Simulation summary

With HSE06, we obtain for Mo-site vanadium in ZnMo3 (space group Pm-3n) (1 out of 24) (remark: doubtful: it includes the strain energy of another functional's geometry) a substitutional energy of -0.02 eV.

With PBEsol+D3, we obtain for Zn-site Au in Sn2Zn2As3Sb (space group C2) (1 out of 8) (remark: doubtful: it includes the strain energy of another functional's geometry) a substitutional energy of 1.10 eV.

With HSE06, we obtain for Zr substituting for Hf (6-fold site) in Hf2Rh (space group Fd-3m) (1 in 16) a substitutional energy of 0.04 eV.

Calculations on Zr-site Sc (site 2 of 2) in MoZrN2 (space group R-3) (1 out of 12) with r2SCAN+SOC yield a substitutional energy of -0.26 eV.